Ti3Pd5 [P4/mmm], (110) surface, 11.7 Å film; GGA-PBE; E_vac − EF 4.33 eV